DFT results

Ga3AsO6 [#147] / r2SCAN+D4 / calculated electronic band gap: 3.74 eV
Cs2AuBi [#63], temperature: 600, carriers: electrons, doping: 19 / r2SCAN meta-GGA / ε_∞ used in AMSET: 7.2
scheelite-type NaReO4 / r2SCAN, of the electrons alone / refr. index: 1.739 / birefringence: 0.073
BaSr3Pt2 [#160] / DFT (PBEsol) / phonon-limited electrical resistivity at 300 K in the lowest-resistivity direction: 29.74 micro-ohm cm / ratio of the resistivity along the least conductive direction to that along the most conductive: 1.01 / phonon-limited electrical resistivity at 77 K from the Ziman formula: 6.91 micro-ohm cm / temperature coefficient of the phonon-limited resistivity at 300 K: 0.34 % per K / electron momentum relaxation time at 300 K (Drude model): 30.2 fs / unscreened plasma energy ħω_p calculated with the PBEsol functional: 2.33 eV